Calculated properties

Task: estimate the r2SCAN result for Li2NpCl6 (space group P42/mnm).
Answer: enthalpy of formation -2.13 eV per atom

Q: What does r2SCAN+rVV10 give for the rubidium neptunium sulfide RbNpS2 (space group P6_3/mmc)?
A: The electric field gradient Vzz at Rb is -6.21 ×10²¹ V/m², the electric field gradient asymmetry η at the rubidium nucleus is 0.03, the abs(CQ) for Rb is 20.0 MHz, the highest Rb NQR frequency is 10.0 MHz, the electric field gradient Vzz at S is -0.179 ×10²¹ V/m² and the electric field gradient asymmetry η at the sulfur nucleus is 0.15.